Computed values

With HSE06, we obtain for a (112̄0) slab of SrPtAs (No. 187) (4.3 Å slab) (remark: doubtful: it includes the strain energy of another functional's geometry) a γ_surf of 0.81 J m⁻². Calculations on a (110) slab of RhPd₈ (No. 139) (17.4 Å slab) with vdW-DF2 (remark: doubtful: it includes the strain energy of another functional's geometry) yield a γ_surf of 1.08 J m⁻². Calculations on the (110) surface of Pd5Ni (P4/mmm) (7.7 Å film) with LDA (remark: doubtful: it includes the strain energy of another functional's geometry) yield a γ_surf of 2.30 J m⁻². Calculations on a (010) slab of CoCuInBi (No. 26) (16.4 Å slab) with LDA (remark: doubtful: it includes the strain energy of another functional's geometry) yield a γ_surf of 0.68 J m⁻². With r2SCAN+rVV10, we obtain for a (100) slab of Ir₃Rh (No. 139) (7.6 Å slab) a γ_surf of 3.55 J m⁻². With r2SCAN+SOC, we obtain for a (101̄0) slab of AuPd₂InSn₂ (No. 164) (7.9 Å slab) (remark: doubtful: it includes the strain energy of another functional's geometry) a γ_surf of 0.53 J m⁻². With r2SCAN+rVV10, we obtain for the (11-20) surface of Sc2SeS (R3m) (5.5 Å film) a γ_surf of 1.30 J m⁻². Calculations on the (100) surface of Cd4FeOSe4 (I-4) (9.1 Å film) with GGA-PBEsol yield a γ_surf of 0.58 J m⁻².